Computed values

bare (111)-oriented iridium surface, ordered monolayer of the phosphonic acid C12H11O3P (R-PO(OH)2 → RPO3H* + ½ H2, R = biphenyl-4-yl) by r2SCAN+rVV10 on rev-vdW-DF2 geometries (remark: this kind of calculation missed its lab check) => energetically most favorable coverage on a per-molecule basis (out of 3.93, 4.49 and 5.24) 3.93 molecules/nm²
pristine (110) surface of rutile TiO2, ordered monolayer of the phosphonic acid C11H25O3P (R-PO(OH)2 → RPO3H* + H*, R = undecyl, H* on a surface anion) by BEEF-vdW on rev-vdW-DF2 geometries (remark: this kind of calculation missed its lab check; sensitive to the slab's thickness; at one density or more, not every molecule is bonded to the surface; at one density or more, protons moved, so the layer isn't quite the equation's product) => energetically most favorable coverage on a per-molecule basis (out of 2.61, 3.49 and 5.23) 2.61 molecules/nm²